We ran DFT (r2SCAN) on BaIn2O4 in #11 and found that its bulk modulus is 110 GPa. When Cs3Ca2At2Cl5 in #139 is calculated with r²SCAN+rVV10, the mean Bader basin volume (Cs) is 38.6 Å³, the mean Bader basin volume (Ca) is 13.2 Å³, the mean Bader basin volume (At) is 63.0 Å³ and the mean Bader basin volume (Cl) is 33.7 Å³. When MgRuP in #62 is calculated with DFT (r2SCAN), the interband ε2 (3 eV) is 15 and the interband ε2 (5 eV) is 8.8. We ran DFT (r2SCAN) on LiAc4AgO8 in #65 and found that its mean Bader charge (Li) is 0.91 e, its mean Bader charge (Ag) is 1.00 e, its mean Bader charge (Ac) is 2.23 e and its mean Bader charge (O) is -1.36 e. When MgTi2O5 in Cmcm is calculated with DFT (r2SCAN), the electrons per atom (filled shells, Ti 3d) is 2.0, the band centre from the valence band top (filled shells, Ti 3d) is -2.80 eV, the electrons per atom (filled shells, O 2p) is 5.0 and the band centre from the valence band top (filled shells, O 2p) is -2.20 eV. When Mg3As2 in R-3c is calculated with DFT (r2SCAN), the elastic constant (C11) is 115 GPa, the elastic constant (C12) is 43.9 GPa, the elastic constant (C13) is 28.7 GPa, the elastic constant (C33) is 61.6 GPa, the elastic constant (C44) is 25.6 GPa and the elastic constant (C14) is 2.2 GPa. When Ca3AgIn12 in #123 is calculated with DFT (r2SCAN), the resistivity times mean free path along worst axis is 19.7 ×10⁻¹⁶ Ω m². When half-Heusler TiRhSb is calculated with DFT (r2SCAN), the electrons per atom (filled shells, Sb 5p) is 3.7 and the band centre from the valence band top (filled shells, Sb 5p) is -3.44 eV. When Sr3Au2Zn2P4 in P-3m1 is calculated with DFT (r2SCAN), the formation energy is -0.93 eV/atom. We ran DFT (r2SCAN) on Nb2PdAu in #123 (remark: metallic, and in good metals electrons carry most of the heat) and found that its bulk over shear modulus is 2.48, its longitudinal sound speed is 5.02 km/s, its transverse sound speed is 2.57 km/s, its mean sound speed is 2.88 km/s, its Debye temperature is 336 K and its minimum lattice thermal conductivity is 0.87 W/(m K). We ran r²SCAN+rVV10 on Sr2AgSi in #160 and found that its magnetisation is 0.060 T and its spin polarisation at Fermi level is -15 %. We ran DFT (r2SCAN) on Ni5Al3Si2 in #63 and found that its interband ε2 (0.5 eV) is 41, its interband ε2 (0.75 eV) is 35, its interband ε2 (1 eV) is 30, its interband ε2 (1.25 eV) is 25, its interband ε2 (1.5 eV) is 17 and its interband ε2 (2 eV) is 11. When Ag3Bi in #194 is calculated with hybrid DFT (HSE06), the computed band gap with spin-orbit coupling is 0.00 eV. We ran r²SCAN+rVV10 on Be2(BO3)(OH)·H2O in P1 and found that its mean electron effective mass is 0.55 m_e. When Sr2AgSn in #123 is calculated with DFT (r2SCAN), the interband ε2 (0.5 eV) is 13, the interband ε2 (0.75 eV) is 29, the interband ε2 (1 eV) is 34, the interband ε2 (1.25 eV) is 27, the interband ε2 (1.5 eV) is 19 and the interband ε2 (2 eV) is 9.7. When W2MoTe2S4 in P-6m2 is calculated with r²SCAN+rVV10, the mean Bader basin volume (W) is 13.3 Å³, the mean Bader basin volume (Mo) is 15.0 Å³, the mean Bader basin volume (Te) is 26.9 Å³ and the mean Bader basin volume (S) is 23.3 Å³.